DFT results

PET-OMAD-S (machine-learned potential) run on YSc2InN4 (space group P2/m), biaxially strained by +3.6% in the (001) plane finished: strain-induced change in total energy = 36.28 meV atom⁻¹, mean biaxial stress (tension positive) = 12.65 GPa
r2SCAN run on HfZr3Si4S4 (space group I4mm) finished: mean atomic volume = 17.0 A^3/atom
PBEsol run on TiCuAl (space group I4mm) (remark: without LO-TO splitting) finished: highest phonon wavenumber at q = 0 (without LO–TO splitting) = 305 1/cm
PBE run on FeMoPBi (space group Pm) finished: mean atomic volume = 17.0 A^3/atom